Computed values

Task: estimate the HISS result for Tc on Hf's site in monoclinic HfO2 (net spin 2 μB at charge +1 and 3 μB at charge 0) (remark: the host also self-traps holes; such values missed their lab check).
Answer: vertical photoluminescence energy for hole capture at charge 0 0.69 eV and vertical valence-band-to-defect transition energy, initial charge +1 3.84 eV